Rh(C2H4)2 adsorbed on Rh(100) | rev-vdW-DF2 | Bader charge on the adsorbate (net) -0.08 e | work function change upon adsorption at one adsorbate per 1.16 nm² -0.79 eV | highest harmonic vibrational frequency of the adsorbate 3089 cm^-1
HfSiO4 (I41/amd), Bi_Si defect, using elemental reference phases for the atomic chemical potentials | HSE06 (remark: not checked against measurements) | formation energy with the Fermi level at midgap 9.65 eV | most stable charge state with the Fermi level at midgap -1 e | formation energy in the +1 charge state with the Fermi level at the valence band maximum 7.55 eV | formation energy in the 0 charge state with the Fermi level at the valence band maximum 10.20 eV | formation energy in the -1 charge state with the Fermi level at the valence band maximum 13.27 eV | formation energy in the -3 charge state with the Fermi level at the valence band maximum 26.08 eV